{"formula": "Ir adatom on a free-standing 1H-MoTe2 monolayer containing a single top-layer Te vacancy", "xc": "rev-vdW-DF2 on r2SCAN+rVV10 geometries", "remark": "the same calculation in r2SCAN+rVV10 missed its lab check", "binding energy at the most stable site, relative to the free atom (positive = bound) [eV]": 6.83, "penetration transition-state energy vs. free atom [eV]": -3.68, "energy of the most strongly bound site measured from the adatom state on the pristine sheet [eV]": -3.17, "E_TS for penetration vs. adatom on the pristine sheet [eV]": -0.02}
{"formula": "one platinum atom on an unsupported 1T-ZrS2 monolayer with two sulfur vacancies, one on each side, at the closest possible distance", "xc": "RPBE on r2SCAN+rVV10 geometries", "remark": "the same calculation in r2SCAN+rVV10 missed its lab check; the empty opening is metastable", "binding energy at the most stable site, relative to the free atom (positive = bound) [eV]": 5.80, "penetration transition-state energy vs. free atom [eV]": -4.53, "energy of the most strongly bound site measured from the adatom state on the pristine sheet [eV]": -1.83, "E_TS for penetration vs. adatom on the pristine sheet [eV]": -0.57}